Computed values

formula, space group, case, theory, remark, intrinsic resistivity at 300 K [μΩ cm]
NiGaGe, "P4/nmm, No. 129", -, PBEsol, -, 18
Pd3Al2, "I4/mmm, No. 139", -, r2SCAN, -, 7
TiHfV2N4, "P3m1, No. 156", -, PBEsol, -, 61
NbTi2MoB4, "Amm2, No. 38", -, PBEsol, -, 15
MgScCuZn, "F-43m, No. 216", -, r2SCAN, -, 15
TiTaNb4N6, "P-6m2, No. 187", -, r2SCAN, -, 34
Y2ScZn, "P4mm, No. 99", -, PBEsol, -, 76
TiVSi2, "Pmc2_1, No. 26", -, r2SCAN, -, 50
ScZrP, "P4/nmm, No. 129", -, PBEsol, -, 46
CaScTaAu2, I-4m2, -, r2SCAN, doubtful, 131
Lu4CS3, "I4/mmm, No. 139", lattice fixed to that of Sc4CS3, r2SCAN, -, 15
Zr3Au2In, "P4/mmm, No. 123", -, r2SCAN, -, 35
Y3Al, "Pm-3m, No. 221", -, r2SCAN, -, 63
TaB3, C2/m, on the lattice of VB3, PBEsol, -, 6
Ca4AlAs, "P4/mmm, No. 123", -, PBEsol, doubtful, 89
BaSrZnGe, "Amm2, No. 38", lattice fixed to that of BaSrSnGe, r2SCAN, doubtful, 359
Zr4TiAg, "P4/mmm, No. 123", -, PBEsol, -, 89
TaMoPt2, "Cmmm, No. 65", -, PBEsol, -, 22
TiGeSi, Fdd2, -, PBEsol, -, 12
SrAgIrGe2, I-4m2, -, PBEsol, -, 26
Mg2TiGa, "P4/mmm, No. 123", -, r2SCAN, -, 19
V2WMoSi4, "Pmm2, No. 25", -, PBEsol, -, 24
CaLi2In, "Fm-3m, No. 225", -, r2SCAN, -, 33
ordered ScTe0.5Se0.5, "P-6m2, No. 187", -, PBEsol, -, 46